Simulation summary

r²SCAN+rVV10 predicts that ScKRb₂Br₆ (P2₁/c) has a hull distance of 12 meV/atom, a cohesive energy of 3.57 eV per atom and a ρ of 3.51 g cm⁻³.